Simulation summary

At the DFT-r2SCAN level, Ga₂InAl₂As₅ in Cm ((010) biaxial strain, ε = -1.2%) shows an energy relative to the unstrained cell of 3.291 meV/atom and a mean in-plane stress, positive in tension of -1.862 GPa.
At the EAM (force field) level, Pt₈Ta in I4/mmm (+1.6% [100] uniaxial strain) shows an energy relative to the unstrained cell of 1.497 meV/atom and a uniaxial stress, positive in tension of 1.856 GPa.
At the DFT-r2SCAN level, AgLaOSe in P4/nmm (+2% [001] uniaxial strain) shows an energy relative to the unstrained cell of 1.565 meV/atom and a uniaxial stress, positive in tension of 1.260 GPa.
At the PET-OMat-S (machine-learned potential) level, SiGe in P3̄m1 ((0001) biaxial strain, ε = -1.5%) shows an energy relative to the unstrained cell of 5.779 meV/atom and a mean in-plane stress, positive in tension of -2.862 GPa.
According to r²SCAN+rVV10, CoIrTiGe in I4̄m2 (uniaxially strained by +2% along [001], zero transverse strain) has an energy relative to the unstrained cell of 5.923 meV/atom and a uniaxial stress, positive in tension of 7.084 GPa.
At the DFT-PBEsol level, TiO2-II in Pbcn (+1.8% shear strain between [001] and [100]) shows an energy relative to the unstrained cell of 1.241 meV/atom and a shear stress of 2.177 GPa.
According to LCBOP (force field), C in Fd-3m (+3% shear strain between [110] and [001]) has an energy relative to the unstrained cell of 9.773 meV/atom and a shear stress of 19.28 GPa.
According to PET-OMAD-S (machine-learned potential), Al₃PtRhRu in Amm2 ((001) biaxial strain, ε = -3%) has an energy relative to the unstrained cell of 28.78 meV/atom and a mean in-plane stress, positive in tension of -12.30 GPa.
At the DFT-r2SCAN level, In₃Zn₃Co₃Zr₂Hf in Imm2 ((001) biaxial strain, ε = +0.5%) shows an energy relative to the unstrained cell of 0.272 meV/atom and a mean in-plane stress, positive in tension of 0.548 GPa.
At the DFT-r2SCAN level, CdCa₄Ba in P4/mmm ((001) biaxial strain, ε = -1.5%) (remark: doubtful) shows an energy relative to the unstrained cell of 1.751 meV/atom.
At the GFN1-xTB (tight binding) level, AlB₃N₄ in Cm (uniaxially strained by +1.6% along [100], zero transverse strain) (remark: doubtful: it relaxed to a cell whose proportions differ from the given one's by over 8%) shows an energy relative to the unstrained cell of 0.589 meV/atom and a uniaxial stress, positive in tension of 1.204 GPa.
According to r²SCAN+D3(BJ), titanite-type CaGe₂O₅ in C2/c (-3% [010] uniaxial strain) has an energy relative to the unstrained cell of 8.598 meV/atom and a uniaxial stress, positive in tension of -8.082 GPa.
According to DFT-r2SCAN, Ba3OS2 in P-3m1 (+0.8% uniaxial strain along [1-100]) has an energy relative to the unstrained cell of 0.259 meV/atom and a uniaxial stress, positive in tension of 0.361 GPa.
According to DFT-PBEsol, ZnMgSSe in Pmm2 ((001) biaxial strain, ε = -1%) has an energy relative to the unstrained cell of 1.103 meV/atom and a mean in-plane stress, positive in tension of -0.666 GPa.
At the AM05 level, LiSb₃O₄Cl₂ in Amm2 ((100) biaxial strain, ε = +2%) shows an energy relative to the unstrained cell of 4.181 meV/atom and a mean in-plane stress, positive in tension of 2.119 GPa.
According to GFN1-xTB (tight binding), AlGaInP₃ in P3m1 ((0001) biaxial strain, ε = +0.5%) has an energy relative to the unstrained cell of 0.469 meV/atom and a mean in-plane stress, positive in tension of 0.650 GPa.
At the DFT-r2SCAN level, CdPb₃Te₄ in Pmmm ((001) biaxial strain, ε = -2%) (remark: doubtful) shows an energy relative to the unstrained cell of 7.503 meV/atom.
At the PET-MAD-S 1.6 (machine-learned potential) level, orthorhombic calcium metagermanate perovskite ((100) biaxial strain, ε = -2.25%) shows an energy relative to the unstrained cell of 14.19 meV/atom and a mean in-plane stress, positive in tension of -10.04 GPa.
At the r²SCAN+rVV10 level, GeSiC in Imm2 (+1.5% [100] uniaxial strain) shows an energy relative to the unstrained cell of 2.535 meV/atom and a uniaxial stress, positive in tension of 3.889 GPa.
At the DFT (LDA) level, Zn₂STe in P3m1 (uniaxially strained by +3% along [0001], zero transverse strain) shows an energy relative to the unstrained cell of 7.960 meV/atom and a uniaxial stress, positive in tension of 3.584 GPa.
At the DFT-r2SCAN level, CsHF in C2/m (uniaxially strained by +1.5% along [100], zero transverse strain) (remark: doubtful) shows an energy relative to the unstrained cell of 0.663 meV/atom and a uniaxial stress, positive in tension of 0.583 GPa.
At the PET-OMat-S (machine-learned potential) level, MgBeSn2P2As2 in P1 (+1% biaxial strain in the (001) plane) shows an energy relative to the unstrained cell of 1.346 meV/atom and a mean in-plane stress, positive in tension of 0.863 GPa.
At the PET-MAD-S 1.6 (machine-learned potential) level, CuAuCs₄As₂ in C2/m (uniaxially strained by +1.5% along [100], zero transverse strain) shows an energy relative to the unstrained cell of 0.781 meV/atom and a uniaxial stress, positive in tension of 0.449 GPa.
At the DFT-r2SCAN level, CdLi₂GeSe₂Te₂ in Fmm2 (+2% (010) biaxial strain, out-of-plane dimension fixed) shows an energy relative to the unstrained cell of 4.830 meV/atom and a mean in-plane stress, positive in tension of 1.337 GPa.